DFT-r2SCAN gives Sc5Se2 in C2/c a total magnetic moment per atom of 0.00 μ_B/atom.

DFT-r2SCAN predicts that Co2Al9 in #14 has a density of 3.71 g/cm^3, a formation energy with respect to competing phases of -17 meV/atom, an energy of cohesion of 4.08 eV atom⁻¹ and a D(EF) of 0.23 per eV per atom. In the lab, Co2Al9 (P21/c) shows a density of 3.572 g/cm³ (X-ray) and a cohesive energy of 3.88 eV per atom (monoclinic, derived from measured formation enthalpy and elemental cohesive energies).